Computed values

formula  system  theory  remark  trap energy above the monoclinic HfO2 valence band, +2/0 transition [eV]
regular Si atom (as a self-trapping site) near the interface of monoclinic HfO2(001) on amorphous SiO2  d = 0.6 Å from interface 1 into a-SiO2, local coordination 4 × O  HISS  one site in one model; the carrier is trapped on other atoms nearby; the same calculation in HSE06 missed its lab check  1.64